First-principles data

compound  space group  system  theory  result
monoclinic C1 Co2 Mn1 Sc1  P2/m  -  BEEF-vdW  DOS within ~0.4 eV of EF 0.738 states/eV per atom; near-EF spin polarization -47.48 %; maximum atom-resolved spin moment 1.226 μ_B
orthorhombic N2 Si1 Ti4  Cmcm  O_N center, 1 in every 12 substituted  vdW-DF3-opt1  DOS within ~0.4 eV of EF 0.532 states/eV per atom
tetragonal Ba1 Pt2 Zn2  I4/mmm  -  DFT-PBEsol  volume per atom 20 Å³/atom
rhombohedral O6 Sb1 Sr2 Tl1  R-3  Va_Sr^{0} center, 30-atom supercell  TASK  M_tot per cell 1.996 μ_B; maximum atom-resolved spin moment 0.307 μ_B